Q: What does r²SCAN+rVV10 give for a surface Hf atom (bonded to 6 O, and to Cl of the adsorbate; 1.1 Å below the adsorbate-free surface's top heavy atom) beside reacted HCl (split into Cl (on Hf) and H (on O)) on hydroxylated monoclinic HfO2(001), with 7.6 bridging OH per nm² (coverage 0.95 per nm²) (remark: other products may be lower)?
A: The minimum Hf–O bond length is 2.05 angstrom, the longest Hf–O bond length is 2.25 angstrom and the hafnium–chlorine bond distance to the adsorbate is 2.58 angstrom.